Simulation summary

cubic lutetium hafnium nitride (Lu3HfN4) (Pm-3m) by G0W0@r2SCAN (remark: a lower bound) => lifetime of holes at 2 eV by G0W0 32.9 fs, inelastic mean free path of holes at 2 eV by G0W0 14.6 nm
Sc3HfN4 (Cmmm), start: r²SCAN by G0W0@r2SCAN (remark: a lower bound) => lifetime of holes at 2 eV by G0W0 32.9 fs, inelastic mean free path of holes at 2 eV by G0W0 14.7 nm
Al2CN (Pm), start: r²SCAN by G0W0@r2SCAN => lifetime of holes at 2 eV by G0W0 3.0 fs, inelastic mean free path of holes at 2 eV by G0W0 0.9 nm, inelastic mean free path of electrons at 5 eV by G0W0 6.2 nm
orthorhombic palladium telluride (Pd5Te4) (Pmm2), start: r²SCAN by G0W0@r2SCAN => lifetime of holes at 2 eV by G0W0 4.0 fs, inelastic mean free path of holes at 2 eV by G0W0 0.6 nm, inelastic mean free path of electrons at 5 eV by G0W0 1.4 nm